## NiSnCl6 in P-31c, #163
HSE06 results
theoretical minimum direct band gap: 4.18 eV
theoretical band-gap energy (incl. SOC): 4.17 eV

## ZrSnSeS3 in Pmn21, #31
HSE06 results
theoretical minimum direct band gap: 1.32 eV
theoretical band-gap energy (incl. SOC): 0.76 eV
theoretical smallest same-k valence-to-conduction gap with SOC: 1.28 eV

## Tl4ThSe4 in C2/m, #12
HSE06 results
theoretical minimum direct band gap: 2.03 eV
theoretical band-gap energy (incl. SOC): 1.62 eV
theoretical smallest same-k valence-to-conduction gap with SOC: 1.78 eV

## Ca3Fe2Hf2SiO12 in I41/acd, #142
HSE06 results
theoretical minimum direct band gap: 4.37 eV
theoretical band-gap energy (incl. SOC): 4.36 eV

## Tl4WO5 in I4/m, #87
HSE06 results
theoretical minimum direct band gap: 2.79 eV
theoretical band-gap energy (incl. SOC): 2.39 eV
theoretical smallest same-k valence-to-conduction gap with SOC: 2.63 eV

## Cs2MgF4 in I4/mmm
HSE06 results
theoretical minimum direct band gap: 8.60 eV
theoretical band-gap energy (incl. SOC): 8.44 eV

## La3SiN4F in Pnma, #62
HSE06 results
theoretical minimum direct band gap: 3.14 eV
theoretical band-gap energy (incl. SOC): 3.03 eV

## LuCrO4 in I4122, #98
HSE06 results
theoretical minimum direct band gap: 2.27 eV

## Y(OH)2Br in P21/m, #11
HSE06 results
theoretical minimum direct band gap: 5.17 eV
theoretical band-gap energy (incl. SOC): 5.04 eV
theoretical smallest same-k valence-to-conduction gap with SOC: 5.04 eV

## C6H7ClCoN2O3 in P21/c
HSE06 results
theoretical minimum direct band gap: 3.17 eV

## MgCd2O3 in Cmc21, #36
HSE06 results
theoretical minimum direct band gap: 2.28 eV
theoretical band-gap energy (incl. SOC): 2.26 eV

## K2Ag2US4 in C2/m
HSE06 results
theoretical minimum direct band gap: 2.44 eV